Bi_1 on monolayer WSe2, prior to any reaction with the substrate
functional: r2SCAN+rVV10
remark: this method missed its lab check
adatom adsorption energy vs. free atom, sign chosen so that positive means bound: 0.29 eV

single Ti adatom on bare wurtzite ZnO(10-10), not restricted to non-reactive adsorption
functional: GGA-PBEsol
remark: the same calculation in r2SCAN+rVV10 missed its lab check; it reacts with the surface, and a lower structure may well be missing
adatom adsorption energy vs. free atom, sign chosen so that positive means bound: 7.59 eV

a single W adatom on Ir(111), unreacted with the surface
functional: RPBE
remark: the same calculation in r2SCAN+rVV10 missed its lab check
adatom adsorption energy vs. free atom, sign chosen so that positive means bound: 6.13 eV

a single Mn adatom on monolayer WS2, unreacted with the surface
functional: rev-vdW-DF2
remark: the same calculation in r2SCAN+rVV10 missed its lab check
adatom adsorption energy vs. free atom, sign chosen so that positive means bound: 0.63 eV